Simulation summary

With HSE12s, we obtain for Fe substituting for Co in TaCoCuAl (space group P4mm) (1 in 8) an electronic density of states near the Fermi level (within about 0.4 eV) of 0.391 states/eV per atom. With r²SCAN, we obtain for a neutral Zr vacancy (4-fold site) in Zr5TaGe4 (space group P4/m) (30-atom cell) an electronic density of states near the Fermi level (within about 0.4 eV) of 0.542 states/eV per atom. With r²SCAN, we obtain for orthorhombic Zn3Cu2PdSc2Hf (space group Amm2, orthorhombic) an electronic density of states near the Fermi level (within about 0.4 eV) of 0.672 states/eV per atom. With r²SCAN, we obtain for a neutral Ga-on-Ti antisite in Ti3Ga (space group Pm-3n) (32-atom cell) an electronic density of states near the Fermi level (within about 0.4 eV) of 1.172 states/eV per atom. With r²SCAN, we obtain for a neutral O vacancy (next to 1 Ga, 1 Mn and 1 Sb) in MnGa2SbO8 (space group Cmmm) (24-atom cell) an electronic density of states near the Fermi level (within about 0.4 eV) of 0.011 states/eV per atom, a net spin magnetization integrated over the cell of 6 μ_B and a largest single-site spin moment (m_max) of 2.615 μ_B. With r²SCAN, we obtain for gold-site silver (AgAu) (5-fold site) in orthorhombic barium gold copper arsenide Ba2Au3CuAs4 (space group C222, orthorhombic) (1 in 9) an electronic density of states near the Fermi level (within about 0.4 eV) of 0.355 states/eV per atom. With HSE12s, we obtain for a neutral Cu-on-Zn antisite (next to 7 Cu, 1 Pt and 4 Zn) in PtCu5Zn6 (space group Immm) (36-atom cell) an electronic density of states near the Fermi level (within about 0.4 eV) of 0.221 states/eV per atom. With r²SCAN, we obtain for Te substituting for Se (next to 2 Sc and 4 Y) in YScSe2 (space group P4/mmm) (1 in 16) an electronic density of states near the Fermi level (within about 0.4 eV) of 0.605 states/eV per atom. Calculations on G-phase Al16Co7Ti6 with AM05 yield an electronic density of states near the Fermi level (within about 0.4 eV) of 0.741 states/eV per atom. With r2SCAN+SOC, we obtain for As substituting for Sn in Ti5Sn3 (space group P63/mcm) (8.33% As) an electronic density of states near the Fermi level (within about 0.4 eV) of 0.822 states/eV per atom. Calculations on Pb substituting for Ga in LaGa2 (space group Fd-3m) (25% Pb) with HSE yield an electronic density of states near the Fermi level (within about 0.4 eV) of 0.421 states/eV per atom. With DFT-LDA, we obtain for orthorhombic niobium molybdenum titanium oxide NbMoTi2O8 (space group C222, orthorhombic) an electronic density of states near the Fermi level (within about 0.4 eV) of 0.445 states/eV per atom, a spin polarization ratio near the Fermi energy of 43.20 % and a largest single-site spin moment (m_max) of 1.110 μ_B. With GGA-PBEsol, we obtain for ruthenium-site chromium (CrRu) in L12 Ru3Nb (space group Pm-3m, cubic) (1 in 24) an electronic density of states near the Fermi level (within about 0.4 eV) of 1.111 states/eV per atom, a spin polarization ratio near the Fermi energy of 0.62 % and a largest single-site spin moment (m_max) of 1.591 μ_B. Calculations on tungsten-site indium (InW) in MoPt2-type Pt2W (1 in 9) with r2SCAN+SOC yield an electronic density of states near the Fermi level (within about 0.4 eV) of 0.505 states/eV per atom. Calculations on orthorhombic intermetallic La3Al4 (space group Immm, orthorhombic) with SG4 yield an electronic density of states near the Fermi level (within about 0.4 eV) of 1.068 states/eV per atom. With HSE, we obtain for zinc-site cadmium (CdZn) in hexagonal intermetallic Hf3PtCu2Zn3 (space group P-62m, hexagonal) (11.1% Cd) an electronic density of states near the Fermi level (within about 0.4 eV) of 0.551 states/eV per atom. With r²SCAN, we obtain for orthorhombic intermetallic Pd2Au5Ag (space group Pbam, orthorhombic) an electronic density of states near the Fermi level (within about 0.4 eV) of 0.315 states/eV per atom. Calculations on titanium-site niobium (NbTi) in NiAs-type TiSe (1 in 18) with HISS (remark: doubtful: the k-mesh, or the interpolation on it, may be too coarse) yield an electronic density of states near the Fermi level (within about 0.4 eV) of 0.401 states/eV per atom. Calculations on tetragonal calcium palladium nitride Ca4Pd2N (space group I4/mmm, tetragonal) with GGA-PBEsol yield an electronic density of states near the Fermi level (within about 0.4 eV) of 0.433 states/eV per atom. With HSE, we obtain for a neutral vacancy on the iron sublattice (VFe) in tetragonal yttrium iron palladium silicide YFePdSi2 (space group I-4m2, tetragonal) (25-atom cell) an electronic density of states near the Fermi level (within about 0.4 eV) of 0.285 states/eV per atom. With HSE, we obtain for palladium-site gold (AuPd) in orthorhombic intermetallic PdAl2 (space group Pnma, orthorhombic) (1 in 8) an electronic density of states near the Fermi level (within about 0.4 eV) of 0.189 states/eV per atom. Calculations on tetragonal zirconium tungsten nitride ZrWN (space group P4/nmm, tetragonal) with GGA-PBEsol yield an electronic density of states near the Fermi level (within about 0.4 eV) of 0.855 states/eV per atom. Calculations on selenium-site phosphorus (PSe) (site 3 of 3) in monoclinic yttrium gold selenide Y6AuSe5 (space group C2/m, monoclinic) (6.67% P) with r2SCAN+SOC yield an electronic density of states near the Fermi level (within about 0.4 eV) of 0.364 states/eV per atom. With DFT-LDA, we obtain for monoclinic TiMoZrSe3Te3 (space group Cm, monoclinic) an electronic density of states near the Fermi level (within about 0.4 eV) of 0.631 states/eV per atom.